Crystal & Space group & Theory & Remark & ΔE$_{mix}$ vs. Fm$\bar{3}$m Pd and Fm$\bar{3}$m Ir [meV/atom] \\
\hline
IrPd & No. 123 & revTPSS & doubtful: it includes the strain energy of another functional's geometry & 175.5 \\